compound	space group	case	functional	electron work function [eV]
(01-12) Y<sub>8</sub>SiSe<sub>4</sub>S<sub>3</sub> surface	R-3m, No. 166	outermost layer 2 Y, subsurface Se<sub>2</sub>S<sub>2</sub>	r2SCAN	2.25
(0 0 1) Zr<sub>3</sub>Rh<sub>7</sub>Si<sub>4</sub> surface	C2/m, No. 12	outermost layer a half-occupied layer of Zr, subsurface Rh	r2SCAN	3.97
(10-11) Ba<sub>2</sub>Nb<sub>15</sub>O<sub>32</sub> surface	R-3, No. 148	outermost layer a half-occupied layer of O, subsurface Nb	r2SCAN	4.71
Ti2P	P-62m	(11-20) surface, ending in 2 Ti over Ti	r2SCAN	4.15